DFT results

Within r²SCAN, tetragonal WO3 (P4/ncc) is found to have a lowest zone-center optical phonon frequency (negative if imaginary) of -111.0 cm-1.

Within PBEsol, alpha-lithium aluminum oxide is found to have a lowest zone-center optical phonon frequency (negative if imaginary) of 251.8 cm-1.

TiHf3O8 (C2/m) was studied in PBE, where its lowest zone-center optical phonon frequency (negative if imaginary) equals 61.97 cm-1 and its mean electronic dielectric constant ε∞ equals 5.370.

CuPt-ordered Ga2PAs (#160) (+2% isotropic strain within the (0001) plane) was studied in PBEsol, where its lowest zone-center optical phonon frequency (negative if imaginary) equals 67.73 cm-1.

Within PET-MAD-S 1.6 (machine-learned potential), Zn3Cd4SeTe6 (#8) is found to have a lowest zone-center optical phonon frequency (negative if imaginary) of 29.73 cm-1.

alpha-Ga2O3 (R-3c) was studied in GFN1-xTB (tight binding), where its lowest zone-center optical phonon frequency (negative if imaginary) equals 77.76 cm-1.

thallium niobate (#57) was studied in SevenNet-l3i5 (machine-learned potential), where its lowest zone-center optical phonon frequency (negative if imaginary) equals -35.55 cm-1.

Within PET-OMat-S (machine-learned potential), ZnGePAs (#160) is found to have a lowest zone-center optical phonon frequency (negative if imaginary) of 56.69 cm-1.

An atomically thin sheet of cadmium(II) iodide was studied in PBE, where its lowest zone-center optical phonon frequency (negative if imaginary) equals 44.70 cm-1.

Within PBE, Mg2In2O5 (P63/mmc) is found to have a lowest zone-center optical phonon frequency (negative if imaginary) of 37.97 cm-1, a mean electronic dielectric constant ε∞ of 4.062 and an orientationally averaged refractive index in the long-wavelength limit of 2.015.

Within MACE-MPA-0 (machine-learned potential), cerium hexaboride (#221) is found to have a lowest zone-center optical phonon frequency (negative if imaginary) of 190.9 cm-1.

rhombohedral tungsten disulphide (+2.4% [1-100]/[0001] shear strain) was studied in LDA, where its lowest zone-center optical phonon frequency (negative if imaginary) equals 300.4 cm-1.